crystal, space group, case, functional, remark, result
Hg2S3Zn, No. 36, -, GGA-PBEsol, doubtful: the gap is so narrow that the bands may be inverted, hole eff. mass (directional harmonic avg.) 0.106 mₑ
Pt2ScSrZn, No. 119, "(100) slab, t_film = 10.4 Å", HSE06, -, WF 3.45 eV
Ag2Au6Ge, No. 65, "(010) slab, t_film = 21.1 Å", EV93, -, DOS within ~0.2 eV of E_F 0.361 states/eV per atom
CaPS3, -, "neutral V_P in a sheet, simulation box of 40 atoms", LDA, doubtful, electron affinity 4.35 eV